Simulation summary

crystal & symmetry & case & functional & remark & result \\
\hline
Ag2CuTe4V(111) surface & P-42m, no. 111 & Ag2Cu-terminated, with 3 Te beneath, from the bulk band edges & r2SCAN+rVV10 & - & ionization energy 5.56 eV \\
KAsF6 & R-3 & (10-11) surface, ending in half a plane of K over F & r2SCAN & - & mean tensile surface stress (τ_11 + τ_22)/2 -0.3 N/m \\
Rh2As & Fm-3m & (111) surface, ending in Rh over As & r2SCAN & - & specific surface energy 1.56 J/m2 \\
Co3FeGa4(110) surface & P4/mmm, no. 123 & Co3FeGa4-terminated, with Co3FeGa4 beneath & r2SCAN & - & vacuum work function 4.78 eV \\
F6Rb3Y(110) surface & Fm-3m, no. 225 & terminated by 2 F, with Rb3YF2 beneath & r2SCAN & - & displacement of surface fluorine atoms away from the middle of the slab -0.44 angstrom \\
HfO2 & - & Be migration by the interstitial mechanism, monoclinic, charge +2 & r2SCAN & this method missed its lab check & barrier height for migration in the [0 0 1] direction 0.59 eV \\
HfO1.875Se0.125 & P21/c & random alloy & HSE06 & - & calculated E_g (with SOC) 3.90 eV \\
α-Ga2O3(10-11) surface & - & O-terminated, with Ga beneath, from the bulk band edges & HSE06 & - & ionization energy 9.11 eV \\